Calculated properties

Crystal, Space group, Case, Functional, Result
(100) β-NaFeO2-type MgSiN2 surface, -, 5.3 Å slab, DFT-PBEsol, mean NN distance 1.745 Å; film thickness t from the outermost nuclear positions 3.500 Å; min. internuclear distance 1.652 Å
(11-20) ordered Sn0.25Ge0.75 surface, "R3m, #160", "film thickness: 6.3 Å, termination: H", DFT-PBEsol, VBM depth below vacuum 4.6 eV
(010) IrPdSi2 surface, "Pmn21, #31", 10.8 Å slab, DFT-PBEsol, γ_surf 2.4 J m-2
2H-LaBr2, P63/mmc, "Ti substituting for La, 1 in 8", PBE+D3(BJ), lattice parameter along the a axis 3.999 Å; unit-cell edge length c 13.70 Å; mean dopant–neighbour distance over the 6 closest atoms 2.754 Å; relative change in volume per atom -3.512 %